We ran PBEsol ΔSCF on r2SCAN+rVV10 geometries on a C atom (bonded to H and 2 C) of intact adsorbed hexafluoroacetylacetone (enol) on clean monoclinic HfO2(-111) slab (coverage 0.76 × 10¹⁴ cm⁻²) (remark: its lab check passed, but had no case like this; at best metastable, as a reacted form is lower) and found that its C 1s BE (vs. E_vac of the adsorbate-free surface, one-point calibration to experiment) is 289.76 eV. We ran RPBE on hcp Ti (10-14)[1-210] symmetric tilt grain boundary (remark: the same calculation in r2SCAN missed its lab check; may depend on the cell's size) and found that its interfacial energy of the grain boundary is 0.710 J/m2. We ran HSE06 on interstitial F in a stack of amorphous HfO2 between TiN(001) electrodes with 5.2 extra O per nm² (distance to the outermost electrode plane 2.5 Å, interface 1, sheet density 8.6×10¹³ cm⁻²) (remark: one site in one model) and found that its Bader electron transfer from the defect to the electrode is -0.56 and its Bader partial charge of F is -0.81 e. When a Zn-on-Ga antisite defect (Zn(Ga)) in InGaZnO4 (IGZO) (space group P2/m, No. 10) (chemically ordered cations, lowest-energy relaxed structure in each charge state) is calculated with DD-r2SCAN (remark: the supercell may bias an open shell's anisotropy; not checked against measurements), the minimum principal component of the elastic dipole tensor, charge state +1, Fermi level at the valence band maximum (positive for expansion) is 6.4 eV, the elastic dipole P_mid (intermediate eigenvalue, positive for outward expansion of the crystal), charge +1, EF = VBM is 8.4 eV and the highest principal component of the elastic dipole tensor, P_max (charge state +1, Fermi level at the valence band maximum, positive for expansion of the host) is 10.8 eV. We ran ωB97X-D3(BJ) on gaseous CrCl2⁻ (sextet, anion of: chromium dichloride) and found that its zero-point energy is 0.048 eV. When H_i defect in amorphous Ga-Zn oxide, cation ratio Ga:Zn = 1:2 (-1 charge state, H–Zn bond lengths 1.59 Å and 1.68 Å, shortest H···O distance 2.43 Å) is calculated with r2SCAN (remark: a learned potential made the glass; this method's wavenumbers just missed their lab check), the frequency of the highest harmonic H mode is 1800 cm^-1 and the net charge on H by Bader partitioning is -0.42 e. When an O atom (of a hydroxyl; neighbours In at 2.18 Å (which has 5 O), In at 2.19 Å (5 O), In at 2.29 Å (7 O); H at 1.001 Å; 1.0 Å from the defect) at interstitial H (charge +1; as a hydroxyl; nearest metals In at 2.5 Å, In at 2.5 Å, In at 2.7 Å, In at 2.8 Å and In at 2.9 Å) in amorphous In2O3 is calculated with HSE06 ΔSCF on r2SCAN geometries (remark: a learned potential made the glass; without the cell's charged background, about 0.2 eV higher per unit of positive charge), the ΔBE(O 1s) relative to the O mean in the defect-free film is 1.43 eV. When the recoil ejection of SiF from the surface of H-passivated Si(111) (one H per top-layer Si) after substitution of F for H at 5.2 nm⁻² (7.459 eV center-of-mass recoil of SiF along the outward normal, with its Si atom 1.62 Å below the highest atom and 3 Si-Si bonds to the substrate, cell area 1.15 nm², T = 0 K, one trajectory) is calculated with r2SCAN molecular dynamics, the strongest force attracting the SiF species back towards the surface is 4.79 eV/Å, the Δz(SiF) at peak force is 1.11 angstrom, the off-normal angle of the SiF trajectory as it gets clear of the surface is 1 deg, the lateral center-of-mass kinetic energy of SiF upon detachment from the surface is 0.00 eV, the ro-vibrational KE of SiF upon detachment from the surface is 0.00 eV and the slab KE as the SiF fragment clears the surface is 0.96 eV. When Ni(iPr-dad)2 adsorbed on Ni/Si-terminated NiSi(111) precovered with 13.0 Si per nm² (1.54 nm² cell, iPr-dad: 1,4-diisopropyl-1,4-diazabutadiene) is calculated with r2SCAN+rVV10//rev-vdW-DF2 (remark: the same calculation in rev-vdW-DF2 missed its lab check on clean surfaces; the search may have missed a lower arrangement of the layer), the adsorption energy E_ads (negative = bound) is -1.15 eV. We ran HISS on an H interstitial near the interface of pseudomorphic Al0.25Ga0.75N with GaN(0001) (5.2 Å into the Al0.25Ga0.75N from interface 2, the N face, (000-1), of GaN against Al0.25Ga0.75N, bonded to 1 Ga + 1 N at charge +1, bonded to 3 Ga at charge -1) (remark: one site in one model; shallow levels aren't counted) and found that its most stable defect charge state with the Fermi energy at the valence-band maximum of GaN is 1 e and its stable charge state for the Fermi level at the GaN conduction band minimum is -1 e. When the WSi2 film grown by thermal ALD from sequential WCl6 and SiH2Cl2 exposures, in that order, on Si-terminated tetragonal-phase WSi2(112) (doses: 10 Pa for 2 s then 100 Pa for 10 s, with 5 s purges) is calculated with a mean-field microkinetic model on r2SCAN+rVV10//rev-vdW-DF2 (worse than guessing on published processes) (remark: this model missed its lab check; some by-products' volatility is assumed; saturation is unsure, as dense layers rebuild the surface; no growth of WSi2, with solid WCl2 favoured; that may be false, as this functional puts deposition too far uphill; not yet steady), the net Si atom uptake per ALD cycle at 100 °C is -0.12 atoms/nm² and the net W atom uptake per ALD cycle at 100 °C is 0.00 atoms/nm². When gaseous Sc(SiH3)3 (name: tris(silyl)scandium) is calculated with ωB97M-V//ωB97X-D3(BJ), the Sc 3d character of the excess-electron orbital in the relaxed anion is 68 %, the Sc 4s character of the excess-electron orbital in the relaxed anion is 12 %, the fraction of the relaxed anion's excess-electron orbital outside the occupied free-atom shells is 20 % and the r_rms (added-electron orbital, anion at its optimized geometry) is 1.4 angstrom.